Calculated properties

We ran r2SCAN+rVV10 on the reaction Si-N + H2S → Si-SH + H-N of one molecule with one Si-N bond in amorphous SiOCN (hydrogen content 11 at.%, cell composition Si$_{40}$O$_{40}$N$_{18}$C$_{10}$H$_{14}$) (at one 1.74 Å bond picked as typical, with the attacked Si bonded to 3 O and 1 N, and the leaving N to 1 H and 2 Si at angles of 107° and 139° to the bond, at the transition state) (remark: the glass is a bond-switching model; the attacked bond doesn't fully break) and found that its q$_{Bader}$(attacked Si) is 3.16 e, its partial charge (Bader) on the leaving N is -1.77 e, its Bader effective charge of the S atom originating from the molecule is -0.39 e and its q$_{Bader}$(transferred H) is 0.35 e.